Simulation summary

Compound; System; Method; Conduction-band effective mass [m0]
MoSTe; sheet; LDA; 0.65